KW2O6 (P4/mmm) by r²SCAN => enthalpy of formation -2.34 eV atom⁻¹
rhombohedral CoO₂ (cobalt(IV) oxide) (No. 166) by r²SCAN => enthalpy of formation -1.00 eV atom⁻¹
tetragonal Sn₂Ni₄Sr (No. 140) by r²SCAN => enthalpy of formation -0.29 eV atom⁻¹
tetragonal BaBeO₄H₄ (No. 88) by r2SCAN+rVV10 => enthalpy of formation -1.90 eV atom⁻¹
Na4Lu3FeO8 (C2/m) by r2SCAN+U => enthalpy of formation -2.78 eV atom⁻¹
cubic NpUFr₂O₆ (No. 225) by r2SCAN+U => enthalpy of formation -2.92 eV atom⁻¹
rhombohedral AuNa₃S₂ (No. 167) by GGA-PBE => enthalpy of formation -0.92 eV atom⁻¹
rhombohedral Ga₆P₇H₃ (No. 146) by r²SCAN => enthalpy of formation -0.36 eV atom⁻¹